DFT results

With r²SCAN+D4, we obtain for ScOAt [Pmmn] a low-frequency dielectric constant of 10.2.